Calculated properties

At the DFT-r2SCAN level, Al in place of Ge or Si at the interface of NiSi0.5Ge0.5(010) on Si0.5Ge0.5(001) (0.81×10¹⁴ per cm²) (remark: an idealized interface; this method failed its lab check) shows a segregation energy (from the interior of Si0.5Ge0.5) of -1.28 eV and a segregation energy (from the interior of NiSi0.5Ge0.5) of 0.00 eV.
According to DFT-HSE06, P in place of Si at the interface of TiN(111) on Si(111) (1.95×10¹⁴ per cm²) (remark: the reference site may not be converged; an idealized interface; the same calculation in r2SCAN failed its lab check) has a segregation energy (from the interior of Si) of -1.03 eV.
According to DFT-HSE06, Al- or Ga-site Mg at the AlAs-on-GaAs(001) interface (1.56 x 10^14 cm^-2) has a segregation energy (from the interior of GaAs) of 0.04 eV, a segregation energy (from the interior of AlAs) of -0.09 eV and a partition energy (inside AlAs less inside GaAs) of 0.13 eV.
According to DFT-HSE06, the O interstitial at the interface between Si₀.₅Ge₀.₅ and the Si(110) substrate (1.19 x 10^14 cm^-2) (remark: the alloy is an ordered stand-in) has a segregation energy (from the interior of Si) of -0.20 eV, a segregation energy (from the interior of Si0.5Ge0.5) of 0.02 eV, a partition energy (inside Si0.5Ge0.5 less inside Si) of -0.22 eV and a shift of the band offsets (Si0.5Ge0.5 less Si) of 0.00 eV.